At the r2SCAN level, the (10-10) surface of Sc6FeSe2 [P-62m] (6.3 Å film) shows an electron work function of 3.13 eV.
According to r2SCAN, a Ni dopant on a Ge site in Mg3CuAl3Ge2 [P31m, no. 157] (substituted fraction x = 1/6) has an a of 6.669 Å, a c of 3.954 Å, an avg. dopant–NN distance (9 neighbors) of 2.639 Å and a ΔV/V (per-atom volumes) of -1.787 %.
According to PBEsol, a CsAuSe3(010) slab [C2/c, no. 15] (film 13.1 angstroms in thickness) has an E_vac − E_CBM of 4.05 eV.
At the r2SCAN level, the (100) surface of IrRhCo2 [I-4m2] (3.6 Å film) shows an average nearest-neighbor distance of 2.472 Å, a separation of the film's two opposite outermost atomic planes of 1.961 Å and a minimum distance between any two atoms of 2.445 Å.
According to r2SCAN, a neutral Hf vacancy in Hf2TiCN2 [P-3m1] (24-atom cell, from the pure elements) has a formation energy E_f of 5.29 eV.
According to PBEsol, CaPd2Sn [Pmmn, no. 59] has a D(E) averaged from about 0.4 eV below to about 0.4 eV above E_F of 0.424 states/eV per atom.
According to r²SCAN+SOC, the (110) surface of LiPdH [P4/mmm] (21.4 Å film) (remark: doubtful: it includes the strain energy of another functional's geometry) has a specific surface energy of 0.97 J m-2.
According to HSE06, a neutral native Cu interstitial in KCuS [P63/mmc, no. 194] (24-atom supercell) has a calculated energy separation between the highest filled and lowest empty states of 0.771 eV, a total spin magnetic moment of the cell of 1 μB and a highest spin moment of any atom of 0.191 μB.